First-principles data

Mo5Ag2 [C2/m] by HISS → density of states within about 0.2 eV of the Fermi level 0.452 states/eV per atom
Sc<sub>3</sub>Pt<sub>2</sub>Ag [P4/mmm, #123] by DFT (PBEsol) → density of states within about 0.2 eV of the Fermi level 0.704 states/eV per atom, shear modulus (Hill average) 44.32 GPa, Young's modulus (Hill average) 118.7 GPa, elastic constant C11 170.5 GPa, elastic constant C12 106.7 GPa, elastic constant C13 96.72 GPa